Relaxed structures from a DFT study of these cases:
- a Ga dangling bond (backed by three N) with added SH near the interface of Al2SiO5 on GaN(0001)
- a Ga dangling bond (backed by three N) near the interface of Al2SiO5 on GaN(0001)

They can include metastable forms and reference structures, such as a clean host or a free molecule. Learned potentials proposed many of the starting structures, and made any amorphous part.

A periodic cell (Al30Ga75H4N75O76SSi15, charge +1, net moment 1 μB), relaxed in HSE06:
276
Lattice="11.4785 0 0 -0.4415 11.47 0 0.5053 -0.5656 23.5528" pbc="T T T"
N 3.586 0.908 0.032
N 0.991 10.115 0.05
N 0.471 1.644 0.076
N 2.7 3.945 0.093
N 8.072 5.532 0.087
N 10.278 7.822 0.062
N 7.234 8.587 0.061
N 9.378 10.851 0.086
Ga 8.455 0.697 0.518
Ga 5.381 1.477 0.498
Ga 3.633 7.518 0.539
Ga 7.569 3.718 0.566
Ga 4.507 4.497 0.588
Ga 1.408 5.272 0.616
Ga 9.879 5.977 0.6
Ga 6.698 6.805 0.637
Ga 5.843 9.815 0.569
Ga 2.815 10.54 0.593
Ga 2.247 2.176 0.695
Ga 10.692 2.99 0.65
Ga 0.58 8.309 0.654
Ga 8.939 9.06 0.727
Ga -0.335 11.36 0.724
N 8.464 0.675 2.49
N 5.392 1.437 2.477
N 7.591 3.729 2.525
N 3.612 7.551 2.531
N 5.84 9.871 2.53
N 2.292 2.182 2.616
N 10.688 2.97 2.593
N 4.507 4.487 2.554
N 1.423 5.283 2.571
N 9.824 6.026 2.562
N 6.718 6.799 2.588
N 0.558 8.32 2.585
N 8.944 9.088 2.641
N 2.755 10.609 2.553
N -0.35 11.368 2.639
Ga 6.705 0.179 3.166
Ga 3.641 0.915 3.195
Ga 0.527 1.694 3.243
Ga 8.908 2.459 3.168
Ga 5.826 3.218 3.164
Ga 2.745 3.989 3.188
Ga 11.141 4.758 3.206
Ga 8.044 5.516 3.175
Ga 4.939 6.278 3.168
Ga 1.88 7.048 3.222
Ga 10.271 7.803 3.222
Ga 7.15 8.585 3.198
Ga 4.072 9.329 3.172
Ga 1.002 10.103 3.226
Ga 9.347 10.887 3.222
N 6.707 0.184 5.125
N 8.918 2.467 5.122
N 5.824 3.226 5.123
N 2.737 3.988 5.148
N 8.041 5.522 5.132
N 4.936 6.287 5.128
N 4.062 9.347 5.137
N 3.625 0.929 5.155
N 0.536 1.7 5.187
N 11.141 4.758 5.151
N 1.864 7.059 5.168
N 10.261 7.827 5.173
N 7.147 8.595 5.152
N 0.985 10.118 5.173
N 9.357 10.895 5.168
Ga 6.699 6.797 5.743
Ga 11.576 -0.085 5.801
Ga 8.467 0.698 5.771
Ga 5.382 1.454 5.777
Ga 2.308 2.212 5.803
Ga 10.682 2.978 5.771
Ga 7.588 3.735 5.751
Ga 4.501 4.506 5.763
Ga 1.428 5.271 5.783
Ga 9.811 6.03 5.754
Ga 3.634 7.565 5.787
Ga 0.555 8.34 5.805
Ga 8.916 9.102 5.77
Ga 5.816 9.87 5.769
Ga 2.748 10.618 5.808
N 8.47 0.714 7.721
N 5.369 1.464 7.731
N 10.687 2.987 7.723
N 7.584 3.739 7.706
N 4.491 4.512 7.719
N 1.429 5.283 7.732
N 9.819 6.037 7.698
N 6.692 6.801 7.695
N 3.631 7.567 7.739
N 8.914 9.115 7.735
N 5.806 9.882 7.726
N 11.572 -0.076 7.763
N 2.301 2.216 7.779
N 0.562 8.364 7.762
N 2.735 10.622 7.776
Ga 6.703 0.2 8.339
Ga 11.15 4.766 8.338
Ga 8.037 5.537 8.276
Ga 10.265 7.826 8.291
Ga 7.122 8.586 8.301
Ga 9.348 10.919 8.342
Ga 3.626 0.926 8.404
Ga 0.518 1.715 8.373
Ga 8.927 2.495 8.353
Ga 5.81 3.252 8.351
Ga 2.74 4.018 8.39
Ga 4.934 6.281 8.375
Ga 1.875 7.061 8.383
Ga 4.054 9.335 8.409
Ga 0.975 10.148 8.446
N 8.056 5.551 10.204
N 10.267 7.834 10.236
N 6.7 0.225 10.278
N 0.496 1.726 10.339
N 8.943 2.527 10.319
N 5.802 3.268 10.308
N 11.161 4.78 10.289
N 4.936 6.259 10.335
N 1.863 7.069 10.327
N 7.111 8.579 10.258
N 9.31 10.942 10.315
N 3.622 0.915 10.386
N 2.722 4.031 10.367
N 4.055 9.308 10.365
N 0.948 10.188 10.465
Ga 8.879 9.104 10.702
Ga 7.583 3.805 10.835
Ga 9.814 6.053 10.793
Ga 8.429 0.759 10.928
Ga 5.388 1.472 10.921
Ga 2.278 2.225 10.872
Ga 6.709 6.779 10.851
Ga 0.54 8.346 10.912
Ga 5.819 9.89 10.902
Ga 11.479 -0.017 11.023
Ga 10.699 3.039 10.973
Ga 4.483 4.513 11.033
Ga 1.403 5.317 10.999
Ga 3.627 7.524 11.064
Ga 2.784 10.584 11.101
O 9.784 5.752 12.634
O 6.928 6.468 12.642
O 6.02 10.187 12.642
O 2.223 2.106 12.732
O 7.537 3.843 12.709
O 0.739 8.178 12.73
O 8.33 1.159 12.794
O 5.443 1.777 12.798
O 3.615 7.01 12.82
O 11.061 0.461 12.883
O 11.11 3.21 12.871
O 4.178 4.115 12.914
O 1.155 5.449 12.923
S 9.438 9.055 12.864
O 3.176 10.305 12.886
H 8.719 7.992 13.285
Al 7.073 2.266 13.412
Al 0.615 1.837 13.513
Al 8.225 5.361 13.463
Al 3.842 2.167 13.587
Al 11.032 4.87 13.566
Al 2.329 6.48 13.805
Al 9.492 0.335 13.884
Si 6.502 10.02 14.137
O 8.154 10.279 14.089
Al 6.362 6.994 14.247
Si 0.628 8.678 14.222
Si 2.766 10.723 14.37
Si 4.369 4.641 14.454
O 1.183 10.171 14.466
O 3.389 0.816 14.586
O 9.24 4.444 14.679
O 8.115 6.824 14.656
O 6.038 8.586 14.694
O 5.655 5.495 14.785
O 1.65 7.619 15.017
O 7.157 2.446 15.087
O 4.139 3.144 15.127
O 3.07 5.411 15.124
O 10.807 8.104 15.069
O 6.454 -0.326 15.165
O 0.803 1.745 15.19
O 11.319 5.486 15.365
O 9.755 0.854 15.48
Al 9.163 7.768 15.673
O 3.482 10.245 15.83
Si 9.902 4.909 16.052
Al 0.457 6.989 16.269
O 8.635 9.18 16.433
Al 5.57 -0.385 16.625
Al 1.046 0.818 16.567
Si 6.704 2.409 16.585
O 5.322 1.502 16.826
Al 3.635 2.395 16.777
O 9.369 6.297 16.821
O 0.738 10.565 16.939
O 1.836 3.511 17.027
O 10.228 3.687 17.025
Al 2.863 5.046 17.002
Al 9.455 1.121 17.095
O 2.685 0.967 17.287
O 6.665 3.853 17.251
O 1.579 6.222 17.392
Al 2.646 10.633 17.396
O 7.776 1.539 17.538
O 11.279 8.054 17.546
O 4.078 3.876 17.737
O 3.937 6.593 17.725
Al 0.298 3.272 17.773
O 6.71 6.759 17.825
O 6.553 10.068 17.793
O 11.273 1.387 17.875
Si 8.138 9.625 17.869
Si 0.422 9.406 18.061
O 9.398 -0.361 18.242
O 2.064 9.077 18.246
O 4.225 10.788 18.187
Al 8.38 6.67 18.386
Al 2.472 7.34 18.492
Al 5.607 4.066 18.616
Si 5.317 6.878 18.599
O 8.471 8.394 18.861
Al 5.437 10.051 19.228
Al 10.767 0.148 19.299
O 11.426 3.992 19.337
O 8.937 5.247 19.259
O 4.933 8.292 19.313
O 11.237 10.184 19.266
Al 7.549 1.707 19.418
O 9.196 2.475 19.404
O 5.38 5.549 19.592
O 6.216 2.796 19.654
Si 9.812 3.993 19.676
O 7.103 0.056 19.978
O 2.075 6.934 20.068
O 10.689 0.883 20.94
O 5.347 10.008 21.084
O 1.741 -0.403 21.315
O 7.681 1.962 21.345
O 1.451 2.526 21.312
O 10.083 3.757 21.316
O 2.333 4.7 21.308
O 9.383 7.28 21.304
O 6.361 7.466 21.346
O 8.033 9.823 21.349
O 4.625 2.611 21.421
O 2.924 9.021 21.374
Si 6.252 2.923 21.537
Al 0.465 4.192 21.504
O 6.713 4.463 21.512
O 0.274 5.991 21.466
Si 2.422 6.326 21.513
O 4.055 6.658 21.519
Al 4.601 8.418 21.541
O 0.237 8.613 21.462
Si 6.754 10.773 21.491
Al 9.438 2.099 21.606
Al 5.669 5.85 21.552
Al 7.929 8.113 21.728
Al 0.852 0.968 21.783
Al 3.061 3.187 21.804
Si 1.516 9.563 21.832
Si 10.872 7.282 21.86
H 4.039 0.345 22.567
H 8.529 4.97 22.621
H 9.886 10.211 22.622
N 7.178 -0.362 23.257
N 6.32 2.673 23.423
N 2.311 6.5 23.371
N 9.461 1.904 23.473
N 11.691 4.142 23.489
N 5.475 5.698 23.544
N 4.628 8.721 23.5

A periodic cell (Al30Ga75H4N75O76SSi15), relaxed in HSE06:
276
Lattice="11.4785 0 0 -0.4415 11.47 0 0.5053 -0.5656 23.5528" pbc="T T T"
N 3.589 0.942 0.04
N 0.469 1.685 0.071
N 2.708 3.976 0.097
N 8.088 5.574 0.073
N 10.303 7.868 0.084
N 1.008 10.15 0.066
N 9.388 10.9 0.072
Ga 8.458 0.748 0.47
Ga 5.386 1.516 0.493
Ga 7.576 3.76 0.537
Ga 3.647 7.549 0.531
Ga 5.879 9.83 0.511
Ga 10.687 3.02 0.648
Ga 4.522 4.535 0.581
Ga 1.435 5.314 0.64
Ga 9.88 6.031 0.619
Ga 6.715 6.879 0.574
Ga 2.836 10.571 0.598
Ga 2.247 2.206 0.693
Ga 0.602 8.347 0.674
Ga 8.91 9.098 0.67
Ga -0.328 11.395 0.716
N 8.478 0.708 2.466
N 5.404 1.463 2.477
N 7.605 3.757 2.509
N 3.629 7.575 2.536
N 5.86 9.892 2.506
N 2.305 2.206 2.62
N 10.698 2.996 2.594
N 4.523 4.512 2.556
N 1.441 5.307 2.591
N 9.837 6.054 2.575
N 6.735 6.829 2.56
N 0.577 8.345 2.605
N 8.954 9.116 2.613
N 2.774 10.632 2.562
N -0.334 11.393 2.637
Ga 6.722 0.195 3.143
Ga 3.658 0.937 3.195
Ga 0.538 1.717 3.239
Ga 8.916 2.484 3.158
Ga 5.845 3.24 3.157
Ga 2.765 4.011 3.192
Ga 11.155 4.782 3.209
Ga 8.05 5.544 3.162
Ga 4.964 6.306 3.154
Ga 1.902 7.074 3.233
Ga 10.279 7.838 3.214
Ga 7.167 8.609 3.179
Ga 4.101 9.352 3.163
Ga 1.021 10.129 3.227
Ga 9.355 10.91 3.2
N 6.727 0.189 5.115
N 8.935 2.478 5.118
N 5.846 3.234 5.124
N 8.057 5.533 5.13
N 4.962 6.301 5.126
N 7.17 8.604 5.147
N 4.089 9.358 5.141
N 3.648 0.937 5.16
N 0.556 1.713 5.187
N 2.76 4.001 5.155
N 11.159 4.771 5.158
N 1.888 7.071 5.182
N 10.281 7.84 5.171
N 1.011 10.129 5.177
N 9.377 10.906 5.16
Ga 6.722 6.809 5.747
Ga 0.122 -0.077 5.792
Ga 8.482 0.707 5.761
Ga 5.409 1.457 5.778
Ga 2.331 2.219 5.798
Ga 10.697 2.988 5.77
Ga 7.609 3.746 5.752
Ga 4.528 4.52 5.759
Ga 1.448 5.282 5.788
Ga 9.827 6.043 5.754
Ga 3.662 7.577 5.793
Ga 0.573 8.351 5.808
Ga 8.938 9.11 5.769
Ga 5.844 9.878 5.773
Ga 2.776 10.623 5.816
N 8.484 0.71 7.713
N 5.401 1.451 7.741
N 10.705 2.983 7.726
N 7.61 3.735 7.714
N 4.524 4.514 7.718
N 1.452 5.285 7.742
N 9.838 6.034 7.705
N 6.719 6.8 7.708
N 8.95 9.107 7.739
N 5.844 9.873 7.74
N 11.613 -0.081 7.754
N 2.333 2.212 7.771
N 3.662 7.57 7.751
N 0.585 8.36 7.768
N 2.768 10.61 7.794
Ga 11.168 4.763 8.342
Ga 8.059 5.53 8.292
Ga 10.298 7.813 8.315
Ga 7.163 8.58 8.323
Ga 9.381 10.925 8.313
Ga 6.731 0.184 8.368
Ga 3.653 0.92 8.409
Ga 0.548 1.712 8.36
Ga 8.946 2.48 8.363
Ga 5.834 3.245 8.352
Ga 2.772 4.013 8.377
Ga 4.961 6.281 8.39
Ga 1.902 7.069 8.394
Ga 4.098 9.331 8.438
Ga 1.005 10.133 8.463
N 8.073 5.522 10.226
N 6.728 0.191 10.324
N 0.533 1.721 10.315
N 8.961 2.486 10.337
N 5.822 3.249 10.307
N 2.761 4.015 10.344
N 11.182 4.764 10.299
N 1.897 7.074 10.337
N 10.304 7.796 10.269
N 7.184 8.56 10.287
N 9.358 10.955 10.255
N 3.647 0.902 10.394
N 4.963 6.254 10.354
N 4.12 9.296 10.405
N 0.989 10.154 10.493
Ga 8.958 9.124 10.688
Ga 9.825 6.021 10.823
Ga 5.413 1.46 10.933
Ga 2.303 2.219 10.873
Ga 7.602 3.767 10.853
Ga 6.741 6.765 10.882
Ga 11.526 -0.02 11.009
Ga 8.476 0.71 10.958
Ga 10.72 3.009 10.961
Ga 4.512 4.498 11.04
Ga 1.454 5.304 10.953
Ga 0.567 8.319 11.003
Ga 5.885 9.858 10.982
Ga 3.656 7.512 11.108
Ga 2.826 10.569 11.115
O 2.221 2.11 12.728
O 7.581 3.734 12.709
O 9.769 5.691 12.683
O 6.87 6.386 12.674
O 6.388 9.941 12.704
O 11.106 0.466 12.832
O 5.47 1.726 12.812
O 0.845 8.007 12.836
S 9.793 9.409 12.769
O 8.341 0.907 12.861
O 11.098 3.195 12.86
O 4.183 4.08 12.898
O 1.241 5.407 12.854
O 3.604 7.028 12.87
O 3.268 10.28 12.896
H 9.181 8.261 13.123
Al 7.138 2.145 13.428
Al 11.156 4.869 13.444
Al 0.603 1.819 13.505
Al 8.171 5.353 13.493
Al 3.849 2.145 13.585
Al 2.228 6.59 13.811
Al 9.507 -0.039 13.891
Al 6.306 6.949 14.296
Si 0.529 8.648 14.292
Si 6.433 9.852 14.292
Si 4.305 4.64 14.439
O 1.185 10.124 14.404
Si 2.76 10.69 14.36
O 3.351 0.788 14.557
O 8.072 6.966 14.665
O 8.063 9.888 14.7
O 5.619 5.437 14.799
O 5.771 8.48 14.797
O 8.771 4.443 14.86
O 7.206 2.276 15.109
O 4.085 3.133 15.115
O 3.013 5.43 15.091
O 1.407 7.531 15.142
O 10.625 8.275 15.135
O 5.847 11.091 15.104
O 0.757 1.743 15.189
O 11.205 5.301 15.196
Al 8.83 8.385 15.341
O 9.797 0.655 15.431
O 3.428 10.225 15.835
Si 9.804 4.816 15.963
Al 11.525 6.906 16.411
Al 0.991 0.768 16.538
Al 5.494 -0.379 16.617
Si 6.689 2.375 16.585
O 5.305 1.489 16.834
Al 9.529 1.628 16.774
Al 3.559 2.423 16.776
O 10.153 3.394 16.751
O 9.707 6.129 16.915
O 0.692 10.523 16.887
O 1.818 3.491 16.969
Al 2.786 5.079 16.961
O 8.588 8.518 17.047
O 6.617 3.835 17.197
O 2.632 0.956 17.26
O 1.418 6.17 17.369
Al 2.598 10.623 17.387
O 7.868 1.59 17.513
Al 0.26 3.248 17.664
O 4.031 3.901 17.715
O 3.833 6.602 17.696
O 6.635 6.753 17.739
O 11.221 8.083 17.73
O 11.203 1.386 17.815
O 6.514 10.032 17.828
Si 0.412 9.446 18.104
Al 8.379 6.817 18.179
O 2.046 9.087 18.241
Si 8.042 9.538 18.201
O 4.172 10.805 18.18
Al 2.328 7.315 18.43
Si 5.253 6.891 18.542
O 8.9 10.9 18.451
Al 5.58 4.095 18.574
O 11.3 4.127 19.076
O 8.839 5.367 19.216
Al 5.361 10.049 19.226
Al 10.694 0.166 19.258
O 4.893 8.295 19.285
O 8.114 8.331 19.342
O 11.363 10.341 19.293
Al 7.559 1.749 19.39
O 9.155 2.609 19.461
O 6.211 2.833 19.623
Si 9.77 4.152 19.634
O 5.331 5.573 19.555
O 7.034 0.127 19.968
O 2.073 6.961 20.045
O 10.689 0.956 20.892
O 5.361 10.016 21.074
O 7.677 2.004 21.34
O 1.426 2.586 21.325
O 10.165 3.876 21.26
O 2.334 4.731 21.326
O 9.447 7.279 21.32
O 6.327 7.505 21.344
Al 7.957 8.182 21.328
O 1.788 -0.339 21.367
O 4.62 2.627 21.408
O 2.934 9.052 21.379
O 8.065 9.955 21.364
Al 9.451 2.202 21.518
Si 6.248 2.954 21.508
O 6.692 4.498 21.491
Al 5.652 5.887 21.517
O 0.369 6.062 21.522
Si 2.388 6.365 21.504
O 4.03 6.682 21.524
Al 4.611 8.428 21.539
O 0.25 8.678 21.473
Si 6.743 10.843 21.473
Al 0.489 4.251 21.623
Al 0.831 1.01 21.763
Al 3.065 3.217 21.805
Si 1.54 9.615 21.848
Si 10.912 7.338 21.89
H 4.035 0.374 22.575
H 8.57 5.032 22.608
H 9.888 10.258 22.608
N 7.167 -0.31 23.247
N 9.474 1.966 23.418
N 6.322 2.711 23.414
N 2.324 6.535 23.395
N 11.7 4.189 23.538
N 5.483 5.73 23.535
N 7.751 8.063 23.503
N 4.635 8.753 23.501

A periodic cell (Al30Ga75H4N75O76SSi15), relaxed in HSE06:
276
Lattice="11.4785 0 0 -0.4415 11.47 0 0.5053 -0.5656 23.5528" pbc="T T T"
N 3.584 0.92 0.033
N 7.235 8.602 0.047
N 0.467 1.662 0.073
N 2.696 3.956 0.087
N 8.071 5.546 0.082
N 10.281 7.84 0.069
N 0.992 10.127 0.059
N 9.378 10.867 0.083
Ga 8.454 0.715 0.503
Ga 5.38 1.493 0.49
Ga 3.633 7.531 0.525
Ga 7.564 3.731 0.554
Ga 4.508 4.509 0.572
Ga 1.414 5.289 0.616
Ga 9.874 5.997 0.603
Ga 6.691 6.822 0.619
Ga 5.845 9.826 0.557
Ga 2.818 10.549 0.592
Ga 2.243 2.187 0.69
Ga 10.688 3.002 0.651
Ga 0.584 8.321 0.658
Ga 8.934 9.074 0.721
Ga -0.334 11.375 0.719
N 8.467 0.677 2.485
N 5.393 1.438 2.475
N 7.593 3.73 2.519
N 4.509 4.487 2.548
N 3.614 7.553 2.528
N 5.843 9.872 2.527
N 2.292 2.182 2.615
N 10.689 2.971 2.595
N 1.426 5.284 2.573
N 9.825 6.027 2.566
N 6.72 6.801 2.579
N 0.561 8.321 2.591
N 8.945 9.09 2.639
N 2.758 10.609 2.556
N -0.348 11.369 2.637
Ga 6.709 0.178 3.162
Ga 3.643 0.914 3.194
Ga 0.529 1.692 3.245
Ga 8.908 2.459 3.166
Ga 5.828 3.218 3.159
Ga 2.749 3.988 3.187
Ga 11.145 4.757 3.207
Ga 8.043 5.516 3.17
Ga 4.941 6.279 3.16
Ga 1.885 7.049 3.223
Ga 10.273 7.804 3.224
Ga 7.153 8.585 3.196
Ga 4.077 9.328 3.171
Ga 1.004 10.105 3.228
Ga 9.349 10.888 3.221
N 6.713 0.171 5.125
N 8.923 2.453 5.123
N 5.829 3.214 5.12
N 2.742 3.975 5.149
N 8.044 5.509 5.129
N 4.942 6.276 5.124
N 4.067 9.336 5.14
N 3.628 0.916 5.157
N 0.539 1.683 5.191
N 11.147 4.743 5.154
N 1.872 7.046 5.171
N 10.268 7.814 5.175
N 7.153 8.583 5.152
N 0.99 10.108 5.175
N 9.363 10.881 5.17
Ga 6.704 6.784 5.745
Ga 11.58 -0.103 5.815
Ga 8.474 0.683 5.777
Ga 5.387 1.441 5.776
Ga 2.311 2.196 5.807
Ga 10.687 2.961 5.778
Ga 7.594 3.721 5.753
Ga 4.508 4.495 5.762
Ga 1.434 5.258 5.787
Ga 9.816 6.014 5.755
Ga 3.642 7.553 5.793
Ga 0.563 8.328 5.808
Ga 8.923 9.087 5.778
Ga 5.823 9.856 5.774
Ga 2.753 10.604 5.818
N 8.48 0.685 7.725
N 5.374 1.441 7.728
N 10.694 2.953 7.73
N 7.594 3.714 7.708
N 4.501 4.492 7.717
N 1.439 5.261 7.737
N 9.828 6.003 7.696
N 6.7 6.777 7.696
N 3.643 7.545 7.745
N 8.929 9.082 7.742
N 5.817 9.856 7.731
N 11.578 -0.112 7.78
N 2.303 2.188 7.781
N 0.578 8.341 7.761
N 2.739 10.594 7.789
Ga 6.71 0.178 8.343
Ga 11.159 4.733 8.339
Ga 8.043 5.513 8.282
Ga 10.289 7.789 8.297
Ga 7.136 8.559 8.314
Ga 3.632 0.901 8.411
Ga 0.522 1.678 8.393
Ga 8.931 2.464 8.367
Ga 5.817 3.229 8.353
Ga 2.752 3.989 8.389
Ga 4.945 6.258 8.388
Ga 1.886 7.042 8.396
Ga 4.065 9.312 8.425
Ga 9.352 10.885 8.367
Ga 0.982 10.113 8.48
N 8.061 5.52 10.209
N 10.313 7.762 10.224
N 6.701 0.202 10.274
N 8.945 2.483 10.333
N 5.81 3.241 10.301
N 11.18 4.723 10.292
N 4.952 6.23 10.346
N 1.887 7.04 10.335
N 7.128 8.543 10.266
N 9.303 10.89 10.338
N 3.626 0.885 10.386
N 0.497 1.665 10.358
N 2.74 3.986 10.357
N 4.072 9.28 10.382
N 0.961 10.139 10.511
Ga 8.905 9.038 10.729
Ga 7.589 3.775 10.849
Ga 9.824 5.983 10.785
Ga 5.39 1.449 10.926
Ga 2.279 2.185 10.884
Ga 6.722 6.752 10.888
Ga 5.839 9.864 10.908
Ga 8.425 0.713 10.959
Ga 10.703 2.984 10.982
Ga 4.497 4.483 11.044
Ga 1.437 5.279 10.975
Ga 0.573 8.299 10.999
Ga 11.468 -0.084 11.076
Ga 3.649 7.493 11.095
Ga 2.805 10.56 11.129
H 10.125 7.557 12.647
O 6.154 10.211 12.62
O 2.219 2.083 12.741
O 7.542 3.84 12.699
O 9.805 5.659 12.66
O 6.924 6.468 12.679
O 8.312 1.099 12.828
O 5.441 1.776 12.786
O 0.98 8.067 12.836
S 9.702 8.814 12.778
O 11.034 0.419 12.914
O 11.108 3.166 12.882
O 4.184 4.11 12.91
O 1.219 5.415 12.878
O 3.64 7.004 12.852
O 3.265 10.338 12.903
Al 7.074 2.269 13.409
Al 0.608 1.786 13.528
Al 11.147 4.835 13.505
Al 8.206 5.414 13.52
Al 3.851 2.19 13.601
Al 2.265 6.588 13.801
Al 9.457 0.283 13.95
Si 6.482 10.057 14.157
O 8.154 10.186 14.232
Al 6.387 7.034 14.305
Si 0.673 8.669 14.316
Si 4.343 4.689 14.445
O 1.241 10.171 14.445
Si 2.813 10.742 14.386
O 3.407 0.838 14.601
O 8.134 6.982 14.702
O 5.983 8.631 14.702
O 8.878 4.444 14.832
O 5.634 5.535 14.787
Al 8.94 8.553 14.965
O 6.374 -0.273 15.124
O 7.087 2.42 15.078
O 4.124 3.184 15.128
O 3.036 5.444 15.098
O 10.77 8.233 15.105
O 0.805 1.711 15.196
O 1.553 7.559 15.154
O 11.226 5.336 15.254
O 9.731 0.897 15.5
O 3.496 10.254 15.848
Si 9.815 4.833 16.026
Al 0.079 6.945 16.372
O 8.746 9.242 16.505
Al 5.592 -0.355 16.648
Al 1.054 0.82 16.592
Si 6.657 2.446 16.577
Al 3.604 2.43 16.779
O 5.296 1.531 16.854
O 10.16 3.456 16.883
O 9.659 6.169 16.948
O 0.737 10.567 16.922
Al 9.514 1.525 17.044
O 1.82 3.508 16.972
Al 2.792 5.085 16.957
O 6.605 3.899 17.217
O 2.687 0.979 17.303
O 1.432 6.178 17.37
Al 2.656 10.641 17.406
O 7.771 1.628 17.518
Al 0.286 3.295 17.723
O 4.025 3.918 17.742
O 3.855 6.638 17.72
O 11.267 8.092 17.704
O 6.684 6.773 17.756
O 6.552 10.147 17.755
O 11.315 1.439 17.889
Si 8.167 9.724 17.88
Si 0.421 9.465 18.099
Al 8.416 6.742 18.238
O 4.226 10.814 18.203
O 9.357 -0.26 18.298
O 2.062 9.114 18.274
Al 2.321 7.329 18.43
Si 5.291 6.909 18.541
Al 5.573 4.101 18.596
O 8.395 8.445 18.864
O 11.357 4.093 19.217
Al 5.454 10.067 19.209
Al 10.736 0.221 19.269
O 8.849 5.302 19.261
O 4.98 8.317 19.301
O 11.282 10.307 19.288
Al 7.556 1.732 19.382
O 9.195 2.535 19.37
O 6.219 2.833 19.64
Si 9.774 4.078 19.65
O 5.363 5.591 19.564
O 7.084 0.095 19.985
O 2.058 6.953 20.049
O 10.687 0.933 20.936
O 5.343 10.028 21.08
O 7.695 2.009 21.324
O 1.433 2.56 21.311
O 10.104 3.801 21.284
O 2.321 4.725 21.313
O 9.389 7.305 21.313
O 1.772 -0.37 21.351
O 4.62 2.643 21.407
O 6.347 7.493 21.363
O 2.92 9.023 21.386
O 8.031 9.853 21.357
Si 6.253 2.95 21.498
Al 0.461 4.226 21.542
O 6.703 4.492 21.506
Al 5.659 5.874 21.509
O 0.281 6.023 21.48
Si 2.41 6.356 21.492
O 4.044 6.677 21.511
Al 4.607 8.432 21.515
O 0.232 8.649 21.468
Si 6.746 10.796 21.482
Al 9.448 2.143 21.586
Al 7.926 8.136 21.692
Al 0.843 0.991 21.771
Al 3.055 3.21 21.793
Si 1.521 9.585 21.838
Si 10.874 7.314 21.864
H 4.032 0.35 22.568
H 8.531 4.989 22.616
H 9.886 10.224 22.619
N 7.175 -0.342 23.255
N 6.318 2.686 23.409
N 2.31 6.516 23.371
N 9.461 1.927 23.461
N 11.687 4.161 23.503
N 5.47 5.71 23.534
N 4.628 8.736 23.495
